Computed values

HfO2 (#29), Ti_{Hf}, charge +1, spin 1/2, about C1 symmetry, nucleus: Hf with 7 O at 2.03 to 2.26 Å, 2.26 Å from the atom with the most spin; r2SCAN on HSE06 geometries (remark: hardly checked against measurements for such a metal; a lower, rearranged state exists; the electron may be partly the host's own; the isotropic part lacks core polarization); ¹⁷⁷Hf Fermi contact hyperfine interaction: -8.54 MHz; axial part (A∥ − A_iso)/2 of the ¹⁷⁷Hf hyperfine tensor: 0.40 MHz